Computed values

With DFT-PBEsol, we obtain for ZnCdAs2O7 in No. 1 (remark: doubtful: the cell and its end members may not have kept one structure) an energy of mixing from Zn2As2O7 and Cd2As2O7 in the P-1 structure of -3.127 meV/atom.